{"formula": "one excess Ir atom in amorphous Si-rich silicon nitride (SiN) hydrogenated to 13 at.% H", "case": "mean over cells' lowest sites", "xc": "r2SCAN", "remark": "not checked against measurements; the glass is a bond-switching model; a charge between them is left out, as it didn't stay on the guest; inside a band", "transition level above valence band (+3/+1) [eV]": -0.12}